First-principles data

With DFT (PBEsol), we obtain for the (10-10) surface of PdAuSb2 (space group P-3m1) (14.7 Å film) a surface energy of 0.68 J/m².
With WC, we obtain for the (001) face of Cu4Ni4Rh (space group I4/mmm) (7.0-Å-thick slab) a density of states within about 0.2 eV of the Fermi level of 1.326 states/eV per atom and a largest spin moment on one atom of 0.425 μB.
Calculations on a neutral I vacancy (site 2 of 2) in ZrS2I2 (space group P-1) (30-atom cell) with r²SCAN+D3(BJ) yield a mean outward shift of the defect site's first shell of neighbours of 0.247 Å and a largest shift of a host atom of 0.269 Å.
With DFT (PBEsol), we obtain for yttrium at the scandium position (Y(Sc)) (site 1 of 3) in Rh4Sc5Zr (space group P4/mmm) (1 out of 20) a substitution energy of 0.64 eV.
Calculations on K substituting for Sr in Sr2RuZnO6 (space group C2/m) (1 in 8) with DFT (r2SCAN) yield a lattice constant a of 9.629 Å, a lattice constant b of 5.558 Å, a lattice constant c of 5.612 Å, a mean distance from the doped site to its 12 nearest neighbours of 2.851 Å and a change in volume per atom of -0.045 %.
With vdW-DF3-opt2, we obtain for neutral helium at an interstitial site (He(i)) in Hf5In (space group P4/mmm) (24-atom simulation cell, In-rich chemical potentials) (remark: doubtful: it includes the strain energy of another functional's geometry) a formation energy of 2.34 eV.
With DFT (r2SCAN), we obtain for Hf substituting for Ta in NaBa3TaO6 (space group R-3c) (1 in 4) (remark: doubtful) a substitution energy of 1.65 eV.
With DFT (PBEsol), we obtain for D019 Fe3Ge (space group P63/mmc) a net magnetic moment of 1.55 μB per atom. In the lab, Fe3Ge (P63/mmc) shows a saturation moment per atom of 1.65 μB (hexagonal D0_19 (ε), 0 K).